At the HSE06 ΔSCF level, a Si atom (bonded to 3 O at 1.67 to 1.74 Å and 1 Hf at 2.82 Å; 1.3 Å from the defect's centre; 0.7 Å into the amorphous SiO2 from the interface) at an O vacancy (charge 0; 0.6 Å into the amorphous SiO2 from the interface) in a stack of HfO2 (monoclinic, (001) orientation) on SiO2 (amorphous) (remark: atoms' shifts narrowly missed their lab check; one small model of the interface; the frozen core made Si's shifts 12% too large in test molecules) shows a core-level Si 2p binding-energy shift (relative to the same atom without the defect) of -1.15 eV.